{"compound": "BaLa5Sb6", "space_group": "C2/m", "system": "(010) surface, 20.8 Å film", "method": "HSE", "remark": "doubtful: the cells may differ in a second way, such as a distortion that only some of them made, so their differences needn't come from the stated change", "density of states within about 0.2 eV of the Fermi level [states/eV per atom]": 0.250}